DFT results

Q: What does MACE-MPA-0 (machine-learned potential) give for In4AlP2Sb3 (space group Imm2)?
A: The V/N is 30.5 Å^3/atom.

Q: What does HSE06 give for a (100)-oriented tetragonal Tl2PtCl5Br surface (space group No. 107) (13.8 Å thick)?
A: The theoretical min. direct gap is 2.888 eV.

Q: What does HSE06 give for neutral antisite titanium on the tantalum sublattice in hexagonal Ti2Ta3Ge3 (space group No. 193) (32-atom cell, μi = μi(pure element)) (remark: doubtful: it includes the strain energy of another functional's geometry)?
A: The defect formation energy is -0.92 eV.

Task: estimate the HSE06 result for a lithium-for-mercury substitution in orthorhombic ordered Cd0.4Hg0.4Zn0.2S (space group No. 22) (1/6 substitution).
Answer: substitution energy -0.40 eV

Task: estimate the LDA result for Hf substituting for Ti in Ti2In5 (space group P4/mbm) (1 in 8) (remark: doubtful: it includes the strain energy of another functional's geometry).
Answer: substitution energy 0.03 eV

Q: What does PBEsol+DMFT give for a neutral interstitial oxygen atom in cubic Sc2FePt (space group No. 225) (32-atom supercell)?
A: The largest long-lived d-shell local moment in the paramagnetic state is 1.012 μB and the largest instantaneous d-shell magnetic moment is 1.913 μB.

Task: estimate the r2SCAN+rVV10 result for rhombohedral ordered GeSb2Se1.5Te2.5 (space group No. 160).
Answer: Voigt–Reuss–Hill shear modulus 21.37 GPa, isotropic Young's modulus in the Voigt–Reuss–Hill (VRH) scheme 53.27 GPa, stiffness matrix element C11 83.47 GPa and stiffness matrix element C12 26.32 GPa

Q: What does vdW-DF3-opt2 give for monoclinic PdAu2Sn4 (space group No. 12) (remark: doubtful: it includes the strain energy of another functional's geometry)?
A: The formation energy per atom is -0.26 eV/atom.